DFT-r2SCAN predicts that WSiC2 (P3m1) has a formation energy of 0.24 eV per atom. DFT (LDA) predicts that GaAl2PSb2 (P3m1) has a formation energy of -0.26 eV per atom.